Calculated properties

Compound, Space group, Case, Theory, Result
hexagonal intermetallic MgAu2Ga, #194, -, PBEsol, density of states N(E) averaged over approximately E_F ± 0.4 eV 0.226 states/eV per atom
monoclinic intermetallic CaCu2Sn2, #12, -, optPBE-vdW, density of states N(E) averaged over approximately E_F ± 0.4 eV 0.370 states/eV per atom
monoclinic intermetallic Pt2Cu3Au3, #10, 1 + 1 superlattice, r2SCAN, density of states N(E) averaged over approximately E_F ± 0.4 eV 0.346 states/eV per atom
orthorhombic intermetallic FeCo4Pt, #38, -, GAM, density of states N(E) averaged over approximately E_F ± 0.4 eV 1.031 states/eV per atom; spin polarization around the Fermi energy -73.52 %; largest on-site spin moment 2.873 μB
trigonal NbSeS, #164, 4 + 4 superlattice, vdW-DF, density of states N(E) averaged over approximately E_F ± 0.4 eV 0.560 states/eV per atom
rhombohedral ordered ScAs0.5Sb0.5, #166, -, r2SCAN+rVV10, density of states N(E) averaged over approximately E_F ± 0.4 eV 0.171 states/eV per atom
CaYSeS, P4/mmm, 1 + 1 superlattice, PBEsol, density of states N(E) averaged over approximately E_F ± 0.4 eV 0.296 states/eV per atom
Ti2MgZnGa2, P-3m1, 2 + 2 superlattice, LDA, density of states N(E) averaged over approximately E_F ± 0.4 eV 0.559 states/eV per atom
MgCo2Zn3Sn2, P3m1, -, r2SCAN, density of states N(E) averaged over approximately E_F ± 0.4 eV 0.464 states/eV per atom
tetragonal intermetallic FeIr4ZnGa2, #123, -, HISS, density of states N(E) averaged over approximately E_F ± 0.4 eV 0.129 states/eV per atom; spin polarization around the Fermi energy 18.39 %; largest on-site spin moment 3.704 μB
monoclinic Nb2Te2Se, #12, -, GAM, density of states N(E) averaged over approximately E_F ± 0.4 eV 0.426 states/eV per atom
orthorhombic intermetallic MnNi5, #38, -, r2SCAN, density of states N(E) averaged over approximately E_F ± 0.4 eV 0.939 states/eV per atom; spin polarization around the Fermi energy -65.34 %; largest on-site spin moment 3.599 μB
tetragonal scandium titanium gallium germanide (Sc2Ti2GaGe), #99, 1 + 1 superlattice, optPBE-vdW, density of states N(E) averaged over approximately E_F ± 0.4 eV 1.011 states/eV per atom; spin polarization around the Fermi energy -4.55 %; largest on-site spin moment 0.284 μB
ZrSe2, R3m, -, optB88-vdW, density of states N(E) averaged over approximately E_F ± 0.4 eV 0.534 states/eV per atom; VRH shear modulus G 17.11 GPa; VRH-averaged elastic modulus E 44.35 GPa; elastic stiffness constant C11 115.0 GPa; elastic stiffness constant C12 43.62 GPa; elastic stiffness constant C13 10.14 GPa
zircon-type yttrium chromate(V), -, -, r2SCAN, density of states N(E) averaged over approximately E_F ± 0.4 eV 0.369 states/eV per atom; spin polarization around the Fermi energy 99.96 %; largest on-site spin moment 1.023 μB
cubic intermetallic Ti3Sn, #223, -, PBEsol, density of states N(E) averaged over approximately E_F ± 0.4 eV 1.500 states/eV per atom